First-principles data

optB88-vdW//r2SCAN+rVV10 gives HfCl4 adsorbed on a full inhibitor layer of ethanol (bound by EtOH + OH* → C2H5O* + H2O; 4.7 per nm²), less one molecule per cell, on amorphous Ta2O5 surface with an OH density of 4.7 nm⁻² (1.27 nm² cell) (remark: not checked against measurements; one patch of a glass that a learned potential made; the slab has a lower form) a molecular adsorption energy, E(surface + molecule) − E(surface) − E(molecule) of -1.28 eV.
r2SCAN-D4/SMD//B3LYP-D4 with 12 explicit outer waters predicts that [Hf(OH)4(H2O)2](aq) + C6H8O7 ⇌ [Hf(C6H5O7)(OH)(H2O)3](aq) + 2 H2O (ligand, in any protonation state: citrate) (remark: not checked against measurements, and ωB97M-V/SMD's mean absolute error on binding constants is 1.8 log units) has a log K at 25 °C of 14.2.
r2SCAN on r2SCAN+rVV10 geometries gives a vacancy of O at the 180° domain wall on (010) in polar orthorhombic (Pca21) Hf0.5Zr0.5O2 (with the tetragonal pattern reversed and the polar layers in register, which is locally Pbca, cations ordered in planes that alternate along c, charge +2, defect at (0.25, 0.25, 0.25) of the non-polar parent's cell, 4-fold O site, one defect per 53 Å² of wall, wall moving with oxygen crossing the cation plane) (remark: not checked against measurements) a total barrier to moving the same area of domain wall with no defect present of 0.774 eV.
r2SCAN ΔSCF on r2SCAN+rVV10 geometries gives a C atom (bonded to H and 2 C) of intact adsorbed hexafluoroacetylacetone (enol) on OH-terminated amorphous Al2O3 (7.2 OH nm⁻²) (coverage 0.90 per nm²) (remark: its lab check passed, but had no case like this; one small patch, and a learned potential made the glass; the surface is metastable, as it has a lower form; less sure, as electrons probably drifted into a level that the hole pulls down) a C 1s core-level binding energy (CLBE, from the surface's pre-adsorption vacuum level, aligned to one measured peak) of 290.55 eV.
scalar-relativistic r2SCAN predicts that the isolated neutral W–Bi diatomic system (lowest electronic state found, relative to the separate atoms) (remark: not checked against measurements) has a V(r = 1 Å) of 360.1 eV and a V(r = 1.1 Å) of 232.5 eV.
r²SCAN gives an O atom (bonded to 3 Ga; 3.08 Å from the defect) at an O vacancy holding one H (charge -1; as H on metal; the missing O was bonded to 3 Ga; nearest metals Ga at 1.6 Å, Ga at 1.6 Å, Ga at 2.1 Å, Ga at 3.3 Å and Ga at 3.4 Å) in Ga2O3 (amorphous) (remark: not checked against measurements; a learned potential made the glass; metals trap two of the electrons, and in HSE06 such forms are almost never as stable as charge +1; without the cell's charged background, about 0.2 eV higher per unit of positive charge; with the core hole its sign may differ) a ΔE_B(O 1s, initial state) with respect to the pristine-film O average of -0.14 eV and an initial-state O 1s core-level shift (CLS) from the same atom's binding energy in the pristine structure of -0.24 eV.
r²SCAN predicts that a Zn atom (bonded to 4 O at 1.89 to 2.01 Å) in amorphous oxide of In and Zn in the atomic ratio 1:1 (defect-free, quenched sample 4) (remark: such values missed their lab check; a learned potential made the glass) has an electric quadrupole interaction constant C_Q(⁶⁷Zn) of 25.9 MHz and an asymmetry parameter η of the electric field gradient tensor of 0.46.
rev-vdW-DF2 gives Rh(211) with adsorbed cyclo-CH2CH2CH2CH2CH (remark: this method missed its lab check) a reaction energy of formation from gaseous CH4 and gaseous H2 of 2.90 eV.
LAK ΔSCF on r2SCAN geometries predicts that a Zn atom (neighbours O at 1.98, 2.03, 2.04 and 2.14 Å; H at 1.71 Å; nearest metal Ga at 2.84 Å; 1.71 Å from the defect) at interstitial H (charge -1; as H on metal; nearest metals Zn at 1.7 Å, Ga at 1.8 Å, Zn at 2.7 Å, Ga at 2.9 Å and Zn at 3.0 Å) in InGaZnO4 (amorphous) (remark: not checked against measurements; a learned potential made the glass; usually not the lowest form at this charge; without the cell's charged background, about 0.2 eV higher per unit of positive charge) has a Zn 2p core-level shift (CLS) from the mean Zn binding energy in the pristine film of -0.15 eV.
rev-vdW-DF2//r2SCAN+rVV10 predicts that the reaction Fe* + 2 Cl* + CO(g) → Fe vacancy + FeCl2(CO)(g) at a top Fe atom (originally bonded to 5 Cl) on FeCl2(10-14) (1.50 nm² cell) (remark: not checked against measurements; includes a rearrangement of the surface; its electronic state is in doubt; the vacancy's form may be peculiar to r2SCAN+rVV10) has an overall reaction energy per removed atom of 0.55 eV.
ωB97M-V//ωB97X-D3(BJ) gives the SiF + NH2⁺ product channel in the gas-phase dissociation of SiF(NH2)⁺ (remark: not checked against measurements) an energy change on dissociation at 0 K of 6.43 eV.
r2SCAN+rVV10//PBE0-D3(BJ) gives the gas-phase reaction SiF2I2 → SiF2I + I a Δ_rH(298 K) of 296.8 kJ/mol.
HSE06 on r2SCAN+rVV10 geometries gives HfO2 in the tetragonal P42/nmc structure with Nb replacing 12.5% of the cations and N replacing 6.25% of the anions (stress-free, one quasi-random Hf28Nb4O60N4 cell) (remark: not checked against measurements) an offset of the highest occupied level from that of the polar Pca2_1 phase, aligned at the anions of -0.21 eV and a ΔE_CBM vs polar Pca21 phase (anion alignment) of 0.31 eV.
r²SCAN gives an In atom (bonded to 6 O; to 5 O without the defect; 3.51 Å from the defect) at interstitial H (charge -1; as H on metal; nearest metals In at 1.8 Å, In at 2.0 Å, Ga at 2.1 Å, In at 2.6 Å and In at 3.5 Å) in amorphous oxide with a metal composition of In:Ga:Zn = 4:2:3 (remark: such values missed their lab check, which had only other elements; a learned potential made the glass; usually not the lowest form at this charge; the sign means little, as η is near 1) a C_Q (e²qQ/h) of ¹¹⁵In of -306 MHz and an asymmetry parameter η of the electric field gradient tensor of 0.97.
B2GP-PLYP-D3(BJ)//ωB97X-D3(BJ) predicts that the vapor-phase elimination of atomic F from InHFCl to give InHCl (remark: not checked against measurements) has a bond dissociation energy at 0 K of 4.74 eV.
r²SCAN gives a peroxide center from intrinsic hole trapping (q = +2) in amorphous indium-gallium-zinc oxide with a metal atom ratio of 2:3:1 (on atoms within a few Å of an O site at the top of the valence band, originally bonded to Zn at 1.92 Å, Zn at 1.94 Å, In at 2.02 Å) (remark: a learned potential made the glass; not checked against measurements, and a related check on crystals missed; one site in one model; the holes would rather be in the valence band) a transition level ε(0/2+) measured down from the CBM of 1.75 eV and a transition level ε(0/2+) measured from the VBM of -0.04 eV.
harmonic transition-state theory on RPBE//rev-vdW-DF2 predicts that the RhCl2 + H → RhCl + HCl reaction with all species adsorbed on Al/Rh-terminated RhAl(110) (remark: only an estimate, as no saddle converged) has a log10 of the forward rate constant in s⁻¹ at 200 °C, per site at unit coverages of -1.3, a log10 of the forward rate constant in s⁻¹ at 300 °C, per site at unit coverages of 1.5, a log10 of the forward rate constant in s⁻¹ at 400 °C, per site at unit coverages of 3.4 and a common logarithm of the rate constant of the back reaction in s⁻¹ per site, at 300 °C and unit coverages of 11.5.
RPBE ΔSCF on r2SCAN+rVV10 geometries gives a Cl atom (bonded to 3 Pt of the surface) of the adsorbed product of the step MoO2Cl2 → MoO2Cl* + Cl* on bare Pt(111) (coverage 0.94 per nm²) (remark: not checked against measurements; the program warned about the relaxation's electronic state; the product may have lower forms) a Cl 2p3/2 binding energy plus the adsorbate-free surface's work function minus the 2p3/2 binding energy of Cl bonded to Mo in gaseous MoO2Cl2 of -2.40 eV.
harmonic transition-state theory on RPBE//rev-vdW-DF2 predicts that the dissociation of Al(CH3CH(CH2)CH3)2I* into Al(CH3CH(CH2)CH3)2* and I* on Al/Sc-terminated Al3Sc(111) (remark: an adsorbate has partly split) has a log10 k_f(200 °C) in s⁻¹ of 11.7, a log10 k_f(300 °C) in s⁻¹ of 11.8 and a log10 k_f(400 °C) in s⁻¹ of 11.8.
r2SCAN+rVV10 gives iPrOH adsorbed on bare RuO2(110) (coverage 0.85 per nm², intact) (remark: this method missed its lab check; the slab's magnetism is unchecked; the slab's magnetism is probably much exaggerated) a ΔE_ads (negative means binding) of -1.90 eV.
a collision-limit estimate on r2SCAN-D4//PBE0-D3(BJ) predicts that the gas-phase reaction MoCl5Br → MoCl5 + Br (remark: not checked against measurements) has a log₁₀ of the upper-bound high-pressure-limit rate coefficient in s⁻¹ at 200 °C of 5.3, a log₁₀ of the upper-bound high-pressure-limit rate coefficient in s⁻¹ at 300 °C of 7.3 and a log₁₀ of the upper-bound high-pressure-limit rate coefficient in s⁻¹ at 400 °C of 8.7.
rev-vdW-DF2//r2SCAN+rVV10 predicts that the reaction Ti(HCOO)2* + HCOOH(g) → Ti(HCOO)3* + H* (on O) at a top Ti atom (originally bonded to 5 O) on bare rutile TiO2(110) (1.15 nm² cell) (remark: not checked against measurements; a state may be metastable; sensitive to the slab's thickness) has a ligand uptake energy (negative = exothermic) of -0.52 eV.
CCSD(T)//PBE0-D3(BJ) predicts that the gas-phase reaction AsH2(OH) → AsH2 + OH (remark: not checked against measurements) has a bond dissociation enthalpy (BDE) at 298 K of 317.2 kJ/mol.
PBEsol ΔSCF on HSE06 geometries predicts that an O atom (bonded to 2 Al at 1.81 to 1.90 Å and 1 Ga at 1.87 Å; 2.7 Å from the defect's centre; 0.8 Å into the amorphous Al2O3 from the interface at the Ga face (0001) of GaN) at an O vacancy (charge 0; 0.8 Å into the amorphous Al2O3 from the interface at the Ga face (0001) of GaN) in a stack of Al2O3-covered GaN(0001) (remark: atoms' shifts narrowly missed their lab check; one small model of the interface; the glass has partly ordered) has an O 1s BE shift (reference: mean peak position inside the amorphous Al2O3, defect absent) of -0.82 eV, an initial-state component of the O 1s binding-energy shift, referenced to the average peak position inside the pristine a-Al2O3 of -0.16 eV and an O 1s binding energy shift arising from final-state effects, relative to the average line inside the amorphous Al2O3 in the absence of the defect of -0.66 eV.
GGA-PBEsol predicts that rutile-phase TiO2 containing 2 Al in place of Ti and 1 vacant O site per 8 formula units (lowest arrangement found, (100) film at -2% biaxial strain, space group P1, the ideal rutile cell's axes, single domain at 0 K and fixed strain) (remark: the same calculation in r2SCAN+rVV10 missed its lab check; undoped rutile TiO2 comes out much too soft) has an average total (electronic + ionic) dielectric constant of 39.7, a zero-frequency dielectric constant for E ⊥ film plane of 30.7, a static dielectric constant along a of 30.8, a b-axis static dielectric constant of 27.7 and a static relative permittivity along the c axis of 60.7.
scalar-relativistic ωB97M-V gives the isolated neutral Mg–Te diatomic system (lowest electronic state found, head-on collision, by centre-of-mass energy) (remark: not checked against measurements) an internuclear separation at closest approach for E = 1 eV of 1.962 Å, an internuclear separation at closest approach for E = 3 eV of 1.838 Å, an internuclear separation at closest approach for E = 10 eV of 1.604 Å, an internuclear separation at closest approach for E = 30 eV of 1.319 Å, an internuclear separation at closest approach for E = 100 eV of 1.015 Å and an internuclear separation at closest approach for E = 300 eV of 0.778 Å.
CCSD(T)//ωB97X-D3(BJ) predicts that the gas-phase EI fragmentation pathway SnHI3 + e⁻ → SnI3 + H⁺ + 2e⁻ (remark: not checked against measurements) has a minimum energy thermochemically required for the reaction at 0 K of 16.30 eV.
PBE0-D3(BJ) predicts that gaseous NbBr3 has a minimum Nb–Br distance between the central atom and the ligands of 2.407 Å, a longest distance from the central Nb to a coordinated Br of 2.426 Å, a q(Nb) from IAO population analysis, central atom of 0.92 e and a q_Bader of the central Nb of 1.59 e.
transition-state theory on optB88-vdW//r2SCAN+rVV10 predicts that the reaction [C2H3O2]* + HfI4 → I* + [C2H3O2]HfI3 at a full inhibitor layer of acetic acid (bound by AcOH + OH* → C2H3O2* + H2O; 3.4 per nm²), less one molecule per cell, on amorphous SiO2 with 4.1 OH per nm² (1.45 nm² cell, gas at 10 Pa) (remark: not checked against measurements; one patch of a glass that a learned potential made; the slab has a lower form; with estimated vibrations) has a log10 of the first-order rate constant for reaction of the adsorbed species, in s⁻¹, at 250 °C of -3.0.
PBE0-D3(BJ)//ωB97X-D3(BJ) predicts that gaseous SiHF2Cl (name: chlorodifluorosilane) has a vertical IP of 12.59 eV and an adiabatic ionisation potential (AIP) of 12.12 eV.
RPBE on rescaled rev-vdW-DF2 geometries predicts that substitutional N at the Nb site 0.7 Å below the Si-terminated NbSi2(10-12) surface (N relaxes off the site) (remark: the same calculation in rev-vdW-DF2 missed its lab check on pure metals; metastable, as a structure with a displaced host atom lies lower) has an E_subst for N replacing Nb, with μ(N) = E(NH3, gas) − (3/2)E(H2, gas) and μ(Nb) = E(solid Nb) per atom of 3.52 eV and a ΔE_seg (this site minus the equivalent site at 4.1 Å depth) of -1.90 eV.
RPBE + defect scattering theory gives a Cl interstitial defect (Cl_i) in cubic ScAl (space group Pm-3m, cubic) (remark: not checked against measurements) a specific residual resistivity (dilute limit) of 20.2 μΩ cm per at.%.